Computed values

With HSE06@PBE, we obtain for a 2D form of Ag₂ReCl₆ (space group R-3, no. 148) (2-layer) an ionization potential of 7.20 eV. Calculations on a sheet of InS (space group C2/m) (2 layers) with PBEsol+D3(BJ) yield an ionization potential of 5.77 eV. With PBE, we obtain for the (100) surface of SnTiSr₂O₆ (space group I4/m, no. 87) (thickness t = 8.5 Å) an ionization potential of 6.09 eV. Calculations on the (110) surface of double perovskite cesium sodium indium chloride (thickness t = 14.8 Å) with PBE yield an ionization potential of 6.83 eV.